Simulation summary

Ta₄Ga₂C (Pbam, No. 55) by DFT-PBEsol -> Debye temperature Θ_D from the average sound velocity 390.2 K